First-principles data

With transition-state theory on r2SCAN+rVV10, we obtain for one adsorbed Ti atom on an Mo(211) substrate (remark: this method missed its lab check on barriers; the program warned about an electronic state; the slab's magnetism may be an artefact; the prefactor is assumed, and may be tenfold off) a rate per path of exchange with a surface atom (25 °C) of 2.6e-12 s⁻¹, a rate per path of exchange with a surface atom (100 °C) of 1.8e-07 s⁻¹, a rate per path of exchange with a surface atom (250 °C) of 0.057 s⁻¹ and a rate per path of exchange with a surface atom (400 °C) of 65 s⁻¹.
With transition-state theory on r2SCAN+rVV10, we obtain for an isolated Cu adatom on Au(111) under 3% biaxial tensile strain (remark: not checked against measurements; the prefactor is assumed, and may be tenfold off) a rate per path of exchange with a surface atom (25 °C) of 52000 s⁻¹, a rate per path of exchange with a surface atom (100 °C) of 1.9e+06 s⁻¹, a rate per path of exchange with a surface atom (250 °C) of 1.1e+08 s⁻¹ and a rate per path of exchange with a surface atom (400 °C) of 1.1e+09 s⁻¹.